Simulation summary

| crystal | symmetry | system | functional | calculated VBM–CBM gap [eV] |
|---|---|---|---|---|
| orthorhombic NiPtV | Imm2 | -2.4% biaxial strain in the (010) plane | PBEsol | 0.00 |